Simulation summary

According to DFT (r2SCAN), Y6RuAg5 (No. 65) has a 450 nm reflectance of 43 %, a 550 nm reflectance of 44 %, a 633 nm reflectance of 49 % and a 650 nm reflectance of 49 %.
According to DFT (r2SCAN), HfTa4Ru5 (No. 123) has a (ρλ)_max (worst transport axis) of 15.6 ×10⁻¹⁶ Ω m² and a transport spin polarisation of -2 %.
At the r2SCAN+rVV10 level, SrEuZnTe3 (Cmcm) shows a ΔE_hull of 71 meV/atom, a cohesive energy per atom of 3.70 eV per atom, a crystallographic density Dx of 5.85 g cm⁻³ and an E_form (SOC) of -1.436 eV per atom.
At the DFT (r2SCAN) level, Ca2FePt3Ge4 (No. 115) shows a germanium 4p occupation number per atom of 3.1 and a band center ε_4p − EF of occupied Ge states of -3.65 eV.
According to DFT (r2SCAN), Pd3BiSb (No. 12) has an optical dielectric constant (real part, 633 nm) of -7.8 and an imaginary dielectric function ε2(633 nm) of 17.
According to DFT (r2SCAN), wurtzite GaP (No. 186) has an energy spacing of the two uppermost valence bands of 0.00 eV.
At the DFT (r2SCAN) level, CaYMg17 (No. 160) shows a number of interstitial electrons per formula unit of 12.82.
At the DFT (r2SCAN) level, Sr2Mg3Zn4Al (No. 115) shows a volume-normalized absorption cross section of a small nanosphere in water (400–700 nm) of 22 μm²/μm³ and a volume-normalized absorption cross section of a small nanosphere in water (700–1350 nm) of 4.3 μm²/μm³.
At the DFT (r2SCAN) level, V2W4Al3C3 (No. 15) shows a density of states at the Fermi level with spin-orbit coupling of 0.59 per eV per atom and an atomisation energy per atom including spin-orbit effects of 6.30 eV per atom.
At the DFT (r2SCAN) level, BaAuGa (P213) shows a modulus of rigidity of 17.2 GPa, an elastic modulus (E) of 46.4 GPa, a Poisson ratio (ν) of 0.35, a crystallographic density Dx of 7.93 g cm⁻³, a bulk modulus of 52.0 GPa and a universal anisotropy of 0.30.
According to r2SCAN+U, NaMnNpBr6 (No. 163) has a sodium electric field gradient (Vzz) of -0.023 ×10²¹ V/m², a sodium electric field gradient (EFG) asymmetry parameter of 0.00, a magnitude of CQ(Na) of 0.057 MHz, a Na NQR frequency ν_NQR (highest line) of 0.028 MHz, a manganese electric field gradient (Vzz) of -0.017 ×10²¹ V/m² and a manganese electric field gradient (EFG) asymmetry parameter of 0.00.
According to DFT (r2SCAN), NaYb(SO4)F (No. 15) has an E_form of -2.41 eV per atom.